DFT results

CaBi3O6 (space group R-3); HSE06; calculated Eg: 0.00 eV
Ag2CdSiTeS3(111) surface (space group Cm); r2SCAN+rVV10; surface formation energy: 0.46 J m⁻²
La3NI3 (space group P21/m); r2SCAN+rVV10; atomic volume: 31.0 A^3/atom
CdZn7In8Al8O32(101) surface (space group Fmm2); r²SCAN; surface formation energy: 1.16 J m⁻²
Tb3CuGeSe7 (space group P63); HSE06; formation energy from the elements: -1.47 eV per atom
Ca2NF (space group R-3m), (0001) surface; r²SCAN; surface formation energy: 0.70 J m⁻²
Cd31MoO16Te16 (space group C2); r²SCAN; bulk elastic modulus: 63 GPa
Sc2O3 (space group R-3), ion: Cu, by: interstitial, directions: 1; a search for hops corrected in HSE06 (with a learned potential, which alone relaxed some or all structures); HSE06 diffusion barrier for interstitial copper along the most favourable path: 1.218 eV
Nb4CuSi (space group P4/mcc); GGA-PBEsol; bulk elastic modulus: 197 GPa
TaMn2 Laves phase(0001) surface; r²SCAN; surface formation energy: 2.84 J m⁻²
NiAgIn4 (space group P4/mmm); r²SCAN; net magnetic moment μ: 0.00 μB per atom
La4In2O (space group I4/mmm), (112) surface; r2SCAN+rVV10; E_vac − EF: 3.38 eV
HgCd2Te2Se (space group Cmc21); r2SCAN+rVV10; formation energy from the elements: -0.43 eV per atom
LiMoN2 (space group R3m); r²SCAN; crystallographic density Dx: 5.65 g/cc; E_coh per atom: 4.82 eV per atom; DOS at EF: 0.59 per eV per atom
MgGa2Te4 (space group I-4); HSE06; calculated minimum direct band gap: 2.42 eV
Ca2Ni3O8 (space group C2/m); r²SCAN; formation energy from the elements: -1.70 eV per atom
B2 YZn (space group Pm-3m); r2SCAN+rVV10; crystallographic density Dx: 5.72 g/cc; E_coh per atom: 3.40 eV per atom; DOS at EF: 0.961 per eV per atom
BaLaCuSe3(101) surface (space group Pnma); r2SCAN+rVV10 (remark: about 0.9 eV less on a face of like energy); electron affinity (semilocal DFT): 4.03 eV; E_vac − E_VBM (semilocal DFT): 5.42 eV
MgHg2Cd2Te5 (space group Cm); r2SCAN+rVV10; shear elastic modulus: 13 GPa; Young's modulus: 36 GPa
AgZnInSe3 (space group Cm); DD-r2SCANH with spin-orbit coupling; DD-r2SCANH minimum direct gap minus fundamental gap: 0.00 eV
PbZrO4(001) surface (space group I41/a); HSE06, as a correction to r2SCAN+rVV10 (remark: about 0.8 eV less on a face of like energy); IP (HSE06): 8.07 eV; depth of the HSE06 conduction band minimum below the vacuum level: 5.07 eV
zinc indate (space group P4122); r²SCAN; net magnetic moment μ: 0.00 μB per atom
HfIrCu(130) surface (space group Cmcm); r²SCAN; surface formation energy: 2.08 J m⁻²
ZnBeSi2N4 (space group I-4); a search for surface states (r2SCAN) (remark: may differ on a face or cut of like energy); calculated in-gap extent of unoccupied surface states below the bulk CBM: 0.29 eV; calculated extension of filled surface states into the gap from the valence band edge: 0.57 eV; calculated total extent of surface states into the band gap: 0.86 eV
Y3AgN (space group Cmcm); r²SCAN; atomic volume: 21.9 A^3/atom
BaAgTeF (space group P4/nmm); r2SCAN+rVV10; maximum eigenvalue of the hole effective-mass tensor: 41.26 m_0; separation ΔE between the top valence band and the next lower band at the hole band edge: 0.00 eV; minimum splitting between the top two valence bands near the VBM: 0.00 eV; abs(Ev↑ − Ev↓): 0.00 eV
La3AgSnSe7 (space group P63); HSE06; calculated Eg: 2.21 eV
Ho3FeB7 (space group Cmcm); r²SCAN (remark: 4f moments left out; the magnetic order is undecided); maximum local magnetic moment: 0.34 μ_B; magnetic polarization J: 0.05 T; modulus of the electron spin polarization P(EF): 8 %; energy gain of the FM state over the most stable alternative spin configuration: 1 meV per magnetic atom
Ag2S3 (space group Fdd2); HSE06; calculated Eg: 2.23 eV
Ni5Rh4 (space group I4/mmm); r²SCAN; net magnetic moment μ: 0.91 μB per atom
In8Al24SbP31 (space group R3m); r2SCANh; net magnetic moment μ: 0.00 μB per atom
Bi6MoO12 (space group R-3); HSE06; calculated Eg: 2.70 eV